PET-MAD-S 1.6+D3(BJ) (machine-learned potential) run on ordered BeTe₀.₅Se₀.₅ in P4̄m2 finished: BeTe–BeSe mixing energy (F4̄3m endmembers as reference) = 37.08 meV atom⁻¹
GFN1-xTB (tight binding) run on ordered BeTe₀.₇₅Se₀.₂₅ in P4̄3m finished: BeTe–BeSe mixing energy (F4̄3m endmembers as reference) = 31.60 meV atom⁻¹